Simulation summary

r²SCAN gives the (110) B7 Cl1 Mg3 O13 surface (space group F-43c) a surface energy γ of 1.18 J/m2.